r2SCAN predicts that triclinic MgGa2Se3Te (P1, #1) (-0.75% axial strain in the [010] direction) has a longest distance from Se to its first shell of neighbours of 2.594 Å and a mean transverse strain of 0.245 %.
r2SCAN+D3(BJ) gives monoclinic ordered YInSe2.5S0.5 (Cm, #8) (-3% axial strain in the [001] direction) a longest distance from Se to its first shell of neighbours of 2.763 Å and a mean transverse strain of 1.009 %.
PBEsol predicts that Zn2TeSe (Cm) (+2.4% biaxial strain in the (001) plane, other dimensions held) (remark: doubtful) has a longest distance from Se to its first shell of neighbours of 2.695 Å.
rVV10 gives orthorhombic tin selenide (Fmm2, #42) a longest distance from Se to its first shell of neighbours of 3.160 Å.